At the ωB97M-V//ωB97X-D3(BJ) level, the exchange reaction InF3(g) + AlH(CH3)2(g) → InHF2(g) + Al(CH3)2F(g) (remark: not checked against measurements) shows an enthalpy change from reactants to products at 298 K of -182.3 kJ mol⁻¹, a molar Gibbs energy change on reaction at 100 °C and a pressure of 1 bar of -184.8 kJ mol⁻¹, a molar Gibbs energy change on reaction at 200 °C and a pressure of 1 bar of -185.7 kJ mol⁻¹, a molar Gibbs energy change on reaction at 300 °C and a pressure of 1 bar of -186.6 kJ mol⁻¹ and a molar Gibbs energy change on reaction at 400 °C and a pressure of 1 bar of -187.5 kJ mol⁻¹.

According to rev-vdW-DF2//PBE0-D3(BJ), the gas-phase reaction Al(CH2CHCH2)I2 → AlI + CH2CHCH2I (remark: not checked against measurements) has a molar enthalpy of reaction at 298 K of 224.0 kJ mol⁻¹.

At the ωB97M(2)//PBE0-D3(BJ) level, the gas-phase reaction CH3CH2CCH → CH3CHCCH + H (remark: not checked against measurements) shows a molar enthalpy of reaction at 298 K of 373.3 kJ mol⁻¹.

According to rev-vdW-DF2//PBE0-D3(BJ), the gas-phase reaction CH3NCHC(CH2)OH → CH2CCHNCH2 + H2O (remark: not checked against measurements) has a molar enthalpy of reaction at 298 K of 149.8 kJ mol⁻¹.